Relaxed structures from a DFT study of Ge on Si's site at the perfect 60° dislocation in Si (Fd-3m)

They can include metastable forms and reference structures, such as a clean host or a free molecule. Learned potentials proposed many of the starting structures, and made any amorphous part.

The defect in the dipole's cell (GeSi575), relaxed in r2SCAN:
576
Lattice="18.2425 -18.9558 -1.0481 21.6862 18.9558 0.6063 0 0 15.3992" pbc="T T T"
Si 23.815 -0.404 -0.177
Si 25.952 0.439 -0.189
Si 17.626 -2.762 -0.061
Si 19.822 -16.201 0.008
Si 22.108 -15.403 0.021
Si 22.258 -5.927 0.049
Si 15.477 -3.598 0.007
Si 22.103 -3.562 -0.033
Si 24.311 -2.741 -0.013
Si 15.482 -15.433 0.064
Si 15.637 -13.081 0.133
Si 22.273 -13.035 0.07
Si 17.842 -12.251 0.087
Si 24.547 -12.271 0.111
Si 17.889 -9.891 0.106
Si 24.593 -9.877 0.108
Si 20.1 -9.087 0.081
Si 13.499 -6.833 0.144
Si 20.047 -6.724 0.05
Si 26.841 -6.65 0.122
Si 15.641 -5.95 0.086
Si 29.09 -3.303 0.139
Si 11.298 -3.179 0.142
Si 13.54 -9.151 0.173
Si 26.849 -9.076 0.167
Si 29.093 -5.757 0.185
Si 11.341 -9.881 0.341
Si 31.536 -2.634 0.349
Si 10.892 -0.931 0.33
Si 9.127 -6.143 0.481
Si 38.795 -0.426 0.51
Si 32.235 -0.327 0.452
Si 34.508 0.398 0.517
Si 6.913 -6.784 0.603
Si 9.143 -3.857 0.586
Si 34.949 2.734 0.726
Si 4.99 -2.747 0.754
Si 30.797 3.84 0.894
Si 33.025 6.769 0.878
Si 5.435 -0.412 0.967
Si 7.71 0.309 1.037
Si 1.146 0.411 0.972
Si 30.811 6.126 0.999
Si 8.4 2.619 1.132
Si 28.597 9.867 1.14
Si 29.043 0.917 1.182
Si 28.641 3.165 1.34
Si 10.842 3.289 1.341
Si 10.841 5.743 1.296
Si 26.437 6.82 1.337
Si 13.087 9.061 1.314
Si 26.397 9.137 1.308
Si 24.302 13.067 1.348
Si 17.677 5.911 1.432
Si 24.296 5.935 1.395
Si 13.094 6.634 1.359
Si 19.888 6.708 1.431
Si 19.836 9.072 1.4
Si 15.343 9.862 1.373
Si 22.048 9.876 1.375
Si 22.096 12.236 1.394
Si 15.389 12.257 1.37
Si 17.664 13.02 1.411
Si 24.457 15.419 1.416
Si 15.622 2.725 1.495
Si 22.309 2.747 1.542
Si 17.83 3.546 1.515
Si 24.459 3.582 1.473
Si 17.831 15.388 1.46
Si 20.117 16.187 1.473
Si 13.975 -0.458 1.674
Si 20.535 -0.414 1.729
Si 16.113 0.387 1.663
Si 22.71 0.404 1.738
Si 27.18 -0.296 1.76
Si 18.758 -15.4 1.944
Si 18.755 -3.569 1.881
Si 25.541 -3.499 1.944
Si 14.376 -2.809 1.926
Si 20.938 -2.762 1.87
Si 16.521 -16.238 1.968
Si 18.929 -13.039 2.001
Si 21.168 -12.239 1.996
Si 21.219 -9.871 2.006
Si 16.795 -9.098 2.036
Si 23.457 -9.082 2.023
Si 16.737 -6.745 2.012
Si 23.418 -6.702 1.986
Si 18.921 -5.929 1.967
Si 25.652 -5.884 2.023
Si 12.364 -3.908 2.046
Si 27.782 -2.609 2.001
Si 14.576 -12.262 2.066
Si 14.611 -9.925 2.095
Si 27.974 -9.922 2.111
Si 30.228 -6.619 2.135
Si 12.435 -6.19 2.122
Si 32.518 -5.88 2.243
Si 10.236 -9.163 2.304
Si 32.638 -3.494 2.281
Si 34.987 -2.762 2.346
Si 31.171 0.712 2.272
Si 10.229 -6.863 2.366
Si 35.504 -0.431 2.437
Si 8.125 -2.952 2.546
Si 37.773 0.38 2.454
Si 5.864 -5.963 2.551
Si 5.938 -3.637 2.647
Si 33.957 3.615 2.669
Si 10.846 -0.899 2.775
Si 31.754 2.938 2.762
Si 34.056 5.945 2.774
Si 2.19 -0.399 2.897
Si 4.478 0.405 2.936
Si 8.568 -0.67 2.958
Si 4.953 2.742 2.993
Si 29.716 6.827 2.975
Si 29.698 9.13 3.035
Si 7.299 3.464 3.059
Si 7.42 5.855 3.093
Si 27.549 6.052 3.243
Si 9.708 6.598 3.197
Si 11.962 9.903 3.22
Si 25.308 9.936 3.226
Si 12.149 2.624 3.322
Si 14.286 5.877 3.305
Si 16.521 6.691 3.344
Si 23.19 6.727 3.318
Si 16.482 9.071 3.308
Si 23.136 9.081 3.294
Si 18.721 9.859 3.324
Si 18.773 12.227 3.333
Si 25.344 12.262 3.259
Si 21.013 13.028 3.329
Si 25.559 2.797 3.417
Si 14.396 3.494 3.384
Si 21.175 3.557 3.447
Si 27.645 3.727 3.37
Si 21.007 5.916 3.363
Si 21.189 15.388 3.387
Si 23.433 16.22 3.37
Si 12.689 0.305 3.502
Si 18.992 2.747 3.462
Si 17.22 -0.424 3.631
Si 19.382 0.4 3.624
Si 23.922 -0.391 3.685
Si 26.088 0.488 3.686
Si 22.108 -3.555 3.816
Si 17.634 -2.768 3.796
Si 24.323 -2.739 3.839
Si 19.822 -16.198 3.858
Si 15.467 -15.432 3.901
Si 22.104 -15.395 3.87
Si 22.272 -13.029 3.919
Si 17.84 -12.252 3.935
Si 20.1 -9.085 3.929
Si 20.049 -6.72 3.897
Si 15.64 -5.957 3.942
Si 22.262 -5.923 3.897
Si 15.487 -3.603 3.852
Si 11.221 -2.999 3.856
Si 15.63 -13.078 3.971
Si 24.545 -12.267 3.958
Si 17.888 -9.891 3.954
Si 24.592 -9.874 3.956
Si 26.848 -9.076 4.015
Si 13.512 -6.873 4.049
Si 26.838 -6.651 3.97
Si 29.089 -5.762 4.031
Si 29.079 -3.312 3.981
Si 13.543 -9.183 4.053
Si 11.337 -9.905 4.196
Si 31.505 -2.639 4.188
Si 32.063 -0.304 4.209
Si 9.136 -6.097 4.318
Si 34.406 0.409 4.324
Si 6.922 -6.757 4.444
Si 9.136 -3.798 4.41
Si 38.807 -0.432 4.365
Si 5.015 -2.748 4.621
Si 34.924 2.734 4.56
Si 33.015 6.742 4.736
Si 1.135 0.417 4.816
Si 30.802 3.784 4.77
Si 5.536 -0.424 4.857
Si 30.801 6.083 4.862
Si 7.88 0.288 4.975
Si 8.433 2.625 4.993
Si 28.6 9.891 4.984
Si 10.848 5.748 5.15
Si 26.424 6.86 5.132
Si 26.393 9.17 5.128
Si 10.857 3.297 5.2
Si 24.296 5.943 5.239
Si 13.098 6.636 5.21
Si 13.088 9.061 5.165
Si 15.344 9.86 5.225
Si 22.048 9.877 5.226
Si 22.097 12.237 5.246
Si 15.392 12.253 5.223
Si 24.307 13.064 5.209
Si 15.611 2.724 5.342
Si 28.716 2.984 5.323
Si 24.448 3.588 5.328
Si 17.673 5.908 5.284
Si 19.886 6.706 5.284
Si 19.836 9.071 5.251
Si 17.666 13.015 5.262
Si 17.834 15.381 5.311
Si 24.472 15.418 5.28
Si 20.117 16.183 5.322
Si 22.301 2.753 5.385
Si 17.826 3.54 5.365
Si 13.842 -0.503 5.497
Si 16.008 0.376 5.498
Si 20.549 -0.415 5.558
Si 22.711 0.41 5.552
Si 18.76 -3.572 5.734
Si 20.942 -2.762 5.719
Si 27.246 -0.319 5.679
Si 16.507 -16.234 5.81
Si 18.75 -15.403 5.793
Si 21.165 -12.241 5.847
Si 23.415 -6.706 5.836
Si 18.929 -5.931 5.818
Si 12.291 -3.739 5.809
Si 25.539 -3.508 5.797
Si 14.378 -2.812 5.763
Si 18.925 -13.042 5.851
Si 14.594 -12.276 5.922
Si 21.216 -9.873 5.856
Si 16.8 -9.096 5.887
Si 23.455 -9.086 5.873
Si 16.746 -6.742 5.862
Si 12.386 -6.064 5.938
Si 25.65 -5.891 5.875
Si 27.786 -2.638 5.859
Si 14.629 -9.95 5.954
Si 27.975 -9.917 5.96
Si 30.228 -6.613 5.984
Si 10.239 -9.145 6.145
Si 32.517 -5.87 6.088
Si 32.639 -3.479 6.122
Si 10.221 -6.843 6.205
Si 34.986 -2.756 6.188
Si 35.463 -0.419 6.246
Si 31.37 0.656 6.224
Si 37.752 0.384 6.284
Si 5.882 -5.958 6.407
Si 8.186 -2.951 6.42
Si 29.091 0.884 6.405
Si 5.982 -3.628 6.512
Si 34 3.623 6.533
Si 31.813 2.938 6.634
Si 34.073 5.949 6.629
Si 2.171 -0.395 6.727
Si 4.44 0.416 6.745
Si 4.952 2.748 6.835
Si 29.707 6.849 6.814
Si 8.769 -0.727 6.916
Si 7.3 3.479 6.9
Si 7.419 5.866 6.938
Si 29.7 9.149 6.876
Si 9.708 6.605 7.045
Si 27.573 3.893 7.132
Si 27.502 6.176 7.058
Si 23.142 9.084 7.145
Si 11.963 9.907 7.07
Si 25.325 9.913 7.085
Si 25.361 12.249 7.114
Si 12.152 2.593 7.18
Si 14.393 3.483 7.237
Si 14.282 5.869 7.158
Si 21.014 5.915 7.213
Si 16.517 6.686 7.195
Si 23.199 6.73 7.169
Si 16.48 9.066 7.158
Si 18.718 9.856 7.175
Si 18.77 12.224 7.185
Si 21.009 13.024 7.18
Si 21.182 15.385 7.236
Si 23.418 16.224 7.213
Si 18.995 2.747 7.311
Si 25.56 2.794 7.254
Si 21.179 3.554 7.3
Si 17.218 -0.42 7.446
Si 12.752 0.278 7.426
Si 23.821 -0.402 7.518
Si 19.394 0.399 7.453
Si 25.96 0.444 7.506
Si 17.626 -2.762 7.639
Si 19.823 -16.201 7.707
Si 22.108 -15.403 7.72
Si 20.048 -6.723 7.75
Si 22.259 -5.926 7.748
Si 15.477 -3.598 7.706
Si 22.105 -3.56 7.666
Si 24.313 -2.739 7.686
Si 15.482 -15.433 7.764
Si 15.636 -13.082 7.832
Si 22.274 -13.034 7.77
Si 17.842 -12.251 7.786
Si 24.548 -12.271 7.81
Si 17.889 -9.891 7.805
Si 24.594 -9.876 7.807
Si 20.1 -9.086 7.781
Si 13.499 -6.833 7.844
Si 26.842 -6.648 7.821
Si 15.641 -5.951 7.786
Si 29.094 -3.303 7.839
Si 11.298 -3.179 7.842
Si 13.54 -9.151 7.873
Si 26.85 -9.075 7.867
Si 29.095 -5.757 7.885
Si 11.34 -9.881 8.041
Si 31.537 -2.632 8.049
Si 10.892 -0.931 8.03
Si 32.229 -0.323 8.145
Si 9.127 -6.142 8.181
Si 38.798 -0.426 8.208
Si 34.505 0.397 8.213
Si 6.913 -6.783 8.302
Si 9.143 -3.857 8.286
Si 34.949 2.733 8.426
Si 4.99 -2.747 8.454
Si 30.794 3.843 8.594
Si 33.025 6.769 8.578
Si 5.435 -0.412 8.667
Si 7.71 0.309 8.737
Si 1.147 0.411 8.67
Si 30.81 6.129 8.699
Si 8.4 2.619 8.832
Si 28.597 9.867 8.839
Si 29.045 0.917 8.852
Si 28.639 3.165 9.036
Si 10.842 3.289 9.041
Si 10.841 5.743 8.995
Si 26.436 6.821 9.034
Si 13.087 9.06 9.014
Si 26.396 9.139 9.006
Si 24.302 13.068 9.048
Si 17.677 5.911 9.132
Si 24.295 5.936 9.094
Si 13.094 6.634 9.059
Si 19.888 6.708 9.131
Si 19.836 9.072 9.1
Si 15.343 9.861 9.073
Si 22.048 9.877 9.075
Si 22.096 12.236 9.094
Si 15.39 12.256 9.07
Si 17.664 13.019 9.111
Si 24.457 15.419 9.116
Si 15.622 2.725 9.195
Si 22.308 2.748 9.241
Si 17.83 3.546 9.214
Si 24.457 3.583 9.173
Si 17.831 15.388 9.16
Si 20.118 16.187 9.173
Si 13.975 -0.458 9.374
Si 20.535 -0.414 9.426
Si 16.113 0.387 9.363
Si 22.711 0.405 9.433
Si 27.184 -0.293 9.454
Si 18.758 -15.399 9.644
Si 18.755 -3.569 9.58
Si 25.542 -3.498 9.643
Si 14.376 -2.808 9.626
Si 20.939 -2.762 9.569
Si 16.522 -16.238 9.666
Si 18.929 -13.039 9.7
Si 21.168 -12.238 9.695
Si 21.219 -9.871 9.705
Si 16.795 -9.098 9.735
Si 23.457 -9.081 9.722
Si 16.737 -6.745 9.711
Si 23.419 -6.701 9.685
Si 18.921 -5.929 9.667
Si 25.653 -5.883 9.722
Si 12.364 -3.907 9.746
Si 27.784 -2.607 9.699
Si 14.576 -12.262 9.766
Si 14.611 -9.925 9.794
Si 27.974 -9.922 9.81
Si 30.228 -6.62 9.835
Si 12.435 -6.19 9.821
Si 32.519 -5.88 9.943
Si 10.237 -9.163 10.004
Si 32.639 -3.494 9.98
Si 34.988 -2.762 10.045
Si 31.17 0.714 9.967
Si 10.229 -6.863 10.065
Si 35.508 -0.432 10.131
Si 8.125 -2.952 10.246
Si 37.775 0.38 10.151
Si 5.864 -5.964 10.251
Si 5.938 -3.637 10.347
Si 33.957 3.615 10.368
Si 10.846 -0.899 10.475
Si 31.753 2.938 10.46
Si 34.056 5.945 10.473
Si 2.19 -0.399 10.596
Si 4.478 0.405 10.635
Si 8.568 -0.67 10.658
Si 4.953 2.742 10.693
Si 29.717 6.829 10.675
Si 29.698 9.131 10.735
Si 7.299 3.464 10.759
Si 7.42 5.856 10.792
Si 27.548 6.054 10.94
Si 9.709 6.598 10.896
Si 11.962 9.902 10.92
Si 25.308 9.936 10.926
Si 12.15 2.624 11.021
Si 14.286 5.877 11.005
Si 16.521 6.691 11.044
Si 23.191 6.727 11.018
Si 16.482 9.071 11.008
Si 23.137 9.082 10.994
Si 18.721 9.858 11.024
Si 18.773 12.227 11.033
Si 25.344 12.262 10.958
Si 21.013 13.028 11.029
Si 25.557 2.799 11.116
Si 14.396 3.494 11.084
Si 21.175 3.557 11.147
Si 27.642 3.731 11.064
Si 21.007 5.916 11.062
Si 21.189 15.388 11.087
Si 23.433 16.219 11.07
Si 12.69 0.305 11.202
Si 18.992 2.747 11.161
Si 17.221 -0.424 11.33
Si 19.384 0.4 11.323
Si 23.919 -0.392 11.38
Si 26.084 0.487 11.377
Si 22.107 -3.556 11.515
Si 17.634 -2.767 11.495
Si 24.322 -2.74 11.537
Si 19.822 -16.198 11.558
Si 15.468 -15.431 11.599
Si 22.104 -15.395 11.569
Si 22.272 -13.03 11.618
Si 17.841 -12.252 11.634
Si 20.1 -9.086 11.628
Si 20.049 -6.721 11.596
Si 15.64 -5.957 11.641
Si 22.262 -5.923 11.596
Si 15.488 -3.602 11.551
Si 11.221 -2.999 11.555
Si 15.631 -13.077 11.67
Si 24.545 -12.267 11.657
Si 17.889 -9.891 11.653
Si 24.592 -9.875 11.655
Si 26.848 -9.076 11.715
Si 13.512 -6.872 11.748
Si 26.838 -6.651 11.67
Si 29.089 -5.762 11.73
Si 29.078 -3.312 11.679
Si 13.544 -9.182 11.752
Si 11.338 -9.903 11.896
Si 31.506 -2.639 11.888
Si 32.073 -0.306 11.9
Si 9.136 -6.097 12.018
Si 34.414 0.409 12.018
Si 6.923 -6.757 12.144
Si 9.136 -3.799 12.11
Si 38.807 -0.432 12.064
Si 5.015 -2.748 12.32
Si 34.927 2.735 12.258
Si 33.017 6.745 12.435
Si 1.134 0.417 12.516
Si 30.804 3.787 12.468
Si 5.536 -0.424 12.557
Si 30.804 6.085 12.562
Si 7.88 0.288 12.675
Si 8.433 2.625 12.693
Si 28.6 9.89 12.684
Si 10.848 5.748 12.85
Si 26.425 6.858 12.832
Si 26.394 9.169 12.828
Si 10.857 3.297 12.899
Si 24.297 5.943 12.939
Si 13.098 6.636 12.91
Si 13.088 9.061 12.865
Si 15.344 9.86 12.924
Si 22.048 9.877 12.926
Si 22.097 12.237 12.946
Si 15.392 12.253 12.922
Si 24.307 13.063 12.909
Si 15.611 2.725 13.042
Si 28.714 3.006 13.015
Si 24.448 3.588 13.029
Si 17.673 5.908 12.984
Si 19.886 6.706 12.984
Si 19.836 9.071 12.951
Si 17.666 13.015 12.961
Si 17.834 15.381 13.011
Si 24.472 15.418 12.98
Si 20.117 16.183 13.022
Si 22.301 2.753 13.085
Si 17.827 3.54 13.065
Si 13.843 -0.503 13.197
Si 16.009 0.376 13.198
Si 20.55 -0.415 13.258
Si 22.713 0.409 13.251
Si 18.76 -3.572 13.433
Si 20.942 -2.762 13.419
Si 27.205 -0.344 13.373
Si 16.506 -16.234 13.51
Si 18.75 -15.403 13.493
Si 21.164 -12.243 13.547
Si 23.412 -6.71 13.536
Si 18.929 -5.93 13.518
Si 12.292 -3.739 13.509
Si 25.532 -3.517 13.496
Si 14.378 -2.812 13.463
Si 18.924 -13.043 13.55
Si 14.597 -12.273 13.621
Si 21.215 -9.875 13.556
Si 16.802 -9.095 13.586
Si 23.453 -9.089 13.572
Si 16.746 -6.741 13.562
Si 12.387 -6.064 13.638
Si 25.646 -5.897 13.575
Si 27.778 -2.65 13.555
Si 14.63 -9.948 13.654
Si 27.974 -9.917 13.66
Si 30.228 -6.612 13.683
Si 10.24 -9.145 13.844
Si 32.517 -5.87 13.788
Si 32.638 -3.478 13.822
Si 10.221 -6.843 13.905
Si 34.986 -2.756 13.887
Si 35.463 -0.419 13.945
Si 31.419 0.659 13.921
Si 37.751 0.384 13.984
Si 5.882 -5.959 14.106
Si 8.186 -2.951 14.119
Ge 29.102 0.852 14.087
Si 5.982 -3.628 14.211
Si 34.007 3.629 14.231
Si 31.822 2.943 14.331
Si 34.077 5.954 14.329
Si 2.169 -0.395 14.427
Si 4.439 0.416 14.445
Si 4.952 2.747 14.535
Si 29.708 6.848 14.515
Si 8.769 -0.727 14.615
Si 7.299 3.479 14.599
Si 7.419 5.866 14.637
Si 29.701 9.148 14.576
Si 9.708 6.605 14.745
Si 27.573 3.892 14.834
Si 27.502 6.174 14.76
Si 23.142 9.083 14.844
Si 11.962 9.908 14.769
Si 25.326 9.911 14.786
Si 25.362 12.248 14.814
Si 12.152 2.593 14.88
Si 14.393 3.483 14.937
Si 14.283 5.869 14.857
Si 21.015 5.914 14.913
Si 16.517 6.686 14.895
Si 23.199 6.73 14.869
Si 16.48 9.067 14.858
Si 18.718 9.856 14.875
Si 18.77 12.224 14.884
Si 21.009 13.025 14.879
Si 21.181 15.385 14.936
Si 23.418 16.224 14.912
Si 18.996 2.747 15.011
Si 25.561 2.791 14.953
Si 21.18 3.554 15
Si 17.22 -0.42 15.145
Si 12.752 0.278 15.125
Si 19.396 0.399 15.154
